First-principles data

compound; system; theory; remark; nuclear quadrupole coupling constant C_Q of ⁷³Ge [MHz]; net unpaired spin inside the atomic Voronoi polyhedron [electrons]
α-quartz germanium oxide; Al dopant on a Ge site (Al_Ge), charge 0, spin 1/2, about C1 symmetry, nucleus: Ge with 4 O at 1.71 to 1.75 Å, 3.48 Å from the atom with the most spin; r²SCAN on HSE06 geometries; HSE06, which gave the structure, may spread the hole too far; 15.5; -0.001